Computed values

dissociation of adsorbed MoO<sub>2</sub>F<sub>2</sub> into adsorbed MoO<sub>2</sub>F and F on H-precovered Mo(110) (10.7 H atoms per nm²), 1.12 nm² cell by r²SCAN+rVV10//rev-vdW-DF2 (remark: the same calculation in rev-vdW-DF2 missed its lab check on clean surfaces' barriers) → activation energy from the adsorbed reactant 0.35 eV, transition-state energy referenced to the vapor-phase reactant -3.68 eV, ΔE<sub>a</sub>,app (covered − clean), with gas-phase reference states 0.43 eV
CH<sub>3</sub>NHCH<sub>2</sub>* dissociation to CH<sub>3</sub>NHCH* + H* at the (111) surface of rhodium by RPBE//rev-vdW-DF2 → activation energy from the adsorbed reactant 0.57 eV
the reaction CH2C(O)CHCC(C)CC* → CHC(O)CHCC(C)CC* + H* on Ru(10-11) by rev-vdW-DF2 (remark: this method missed its lab check) → activation energy from the adsorbed reactant 0.56 eV
the reaction CH3N(CH)CH3* → CH3N(C)CH3* + H* on W(110) by RPBE//rev-vdW-DF2 → activation energy from the adsorbed reactant 0.36 eV